monoclinic HfO2 (P21/c), Tc on Hf's site, net spin 0 μB at charge -3 and 1 μB at charge -4, in a metastable form at charge -3 by DD-r2SCAN (remark: one charge is never the lowest (negative U); a lower electronic state was found; such values missed their lab check) → emission FWHM at 0 K for electron capture in charge state -3 0.50 eV
beta-Ga2O3 (#12), iron at the gallium position (FeGa), on the Ga site with 6 O neighbours at a mean 2.00 Å, net spin 4 μB at charge +1 and 5 μB at charge 0 by DD-r2SCAN (remark: the spin is unsure; such values missed their lab check) → emission FWHM at 0 K for electron capture in charge state +1 0.60 eV
4H-SiC, vacancy–arsenic defect pair (VC–AsSi), on the hexagonal site of C and the hexagonal site of Si, net spin 0 μB at charge +1 and 1 μB at charge 0 by HSE06 (remark: such values missed their lab check) → PL FWHM (0 K, hole capture, initial charge 0) 0.36 eV
ZnGaInO4 (#10), mercury at the gallium position (HgGa), with its cations ordered, net spin 1 μB at charge 0 and 0 μB at charge -1 by HISS (remark: such values missed their lab check) → emission FWHM at 0 K for electron capture in charge state 0 0.48 eV, PL FWHM (0 K, hole capture, initial charge -1) 0.44 eV
β-Si3N4 (P63/m), Y on Si's site, net spin 1 μB at charge 0 and 0 μB at charge -1 by HISS (remark: such values missed their lab check) → emission FWHM at 0 K for electron capture in charge state 0 0.67 eV
diamond-cubic Ge (#227), substitutional sulfur dopant (SGe), net spin 0 μB at charge +2 and 1 μB at charge +1 by HISS (remark: such values missed their lab check) → emission FWHM at 0 K for electron capture in charge state +2 0.06 eV, PL FWHM (0 K, hole capture, initial charge +1) 0.06 eV
diamond cubic Si, titanium at an interstitial site (Ti_i), net spin 3 μB at charge +1 and 2 μB at charge 0 by r2SCAN (remark: this level is far from its measurements; such values missed their lab check) → PL FWHM (0 K, hole capture, initial charge 0) 0.08 eV
zinc-blende InP (#216), phosphorus vacancy (VP), net spin 0 μB at charge +1 and 1 μB at charge 0 by HISS (remark: one charge is never the lowest (negative U); such values missed their lab check) → PL FWHM (0 K, hole capture, initial charge 0) 0.14 eV
low quartz (SiO2), osmium at the silicon position (OsSi), net spin 3 μB at charge -1 and 2 μB at charge -2, in a metastable form at charge -1 by r2SCAN (remark: such values missed their lab check) → PL FWHM (0 K, hole capture, initial charge -2) 0.54 eV
α-Al2O3, iridium at the aluminum position (IrAl), net spin 3 μB at charge +3 and 2 μB at charge +2 by HSE06 (remark: such values missed their lab check) → emission FWHM at 0 K for electron capture in charge state +3 0.66 eV
wurtzite GaN (P63mc), Rh on Ga's site, net spin 2 μB at charge 0 and 3 μB at charge -1 by r2SCAN (remark: such values missed their lab check) → PL FWHM (0 K, hole capture, initial charge -1) 0.39 eV
monoclinic ZrO2 (P21/c), Si on Zr's site, net spin 0 μB at charge 0 and 1 μB at charge -1, in a metastable form at charge 0 by HISS (remark: the host also self-traps holes; such values missed their lab check) → PL FWHM (0 K, hole capture, initial charge -1) 0.42 eV
zinc-blende Si0.5Ge0.5, tantalum at the silicon position (TaSi), an ordered alloy, net spin 1 μB at charge 0 and 2 μB at charge -1 by r2SCAN (remark: such values missed their lab check) → emission FWHM at 0 K for electron capture in charge state 0 0.05 eV, PL FWHM (0 K, hole capture, initial charge -1) 0.05 eV
bixbyite In2O3 (Ia-3), Fe on In's site, on the In site with 6 O neighbours at a mean 2.19 Å, net spin 4 μB at charge +1 and 5 μB at charge 0 by DD-r2SCAN (remark: such values missed their lab check) → emission FWHM at 0 K for electron capture in charge state +1 0.55 eV
wurtzite AlN (P63mc), Y on Al's site next to a vacancy of Al, net spin 2 μB at charge +1 and 3 μB at charge 0, in a metastable form at charge 0 by r2SCAN (remark: the same atoms are lower as another defect; a lower electronic state was found; such values missed their lab check) → emission FWHM at 0 K for electron capture in charge state +1 0.53 eV, PL FWHM (0 K, hole capture, initial charge 0) 0.59 eV
cubic BN, oxygen at the nitrogen position (ON), net spin 1 μB at charge 0 and 0 μB at charge -1 by HISS (remark: one charge is never the lowest (negative U); such values missed their lab check) → PL FWHM (0 K, hole capture, initial charge -1) 0.85 eV